{"compound": "perovskite SrTiO₃:Ca,Hf (1 Ca_Sr + 1 Hf_Ti per 8 f.u.)", "system": "one quasi-random cell, stress-free", "method": "DFT-PBEsol", "remark": "not checked against measurements; the perovskite cell's tilts and polarity may come from its cation order", "energy of formation from the perovskites, 0.875 SrTiO₃ + 0.125 CaHfO₃ [meV per formula unit]": 63.8}